Calculated properties

formula & system & method & remark & relative reduction in κ$_{ph}$ (300 K) [%] & added lattice thermal resistivity Δ(1/κ$_{L}$) at room temperature [m K/kW] \\
\hline
4H-silicon carbide & C-site Zr, 4H polytype, quasi-cubic (k) C site, charge +2, Zr relaxed off the site, no free-carrier scattering, 1e20 defects/cm³, averaged over directions & PBEsol (partly with r2SCAN force constants) + T-matrix and Boltzmann transport & the same calculation in r2SCAN missed its lab check on dopants that give free carriers; the defect's scattering is probably a little low; from a small supercell, whose images affect the defect strongly & 74 & 6.8 \\